DFT results

crystal & symmetry & system & method & remark & ΔE_f [eV] \\
\hline
ordered Ga₀.₅Al₁.₅BN₃ & Cm & point defect V_N× (site 6 of 6), 36-site supercell, all Δμ = 0 relative to the elemental phases & PBE & doubtful: it includes the strain energy of another functional's geometry & 5.37 \\
ordered Sb₂Se₁.₅Te₁.₅ & P-1 & point defect Sbᵢ×, 30-site supercell, all Δμ = 0 relative to the elemental phases & PBE+D3(BJ) & - & 1.62 \\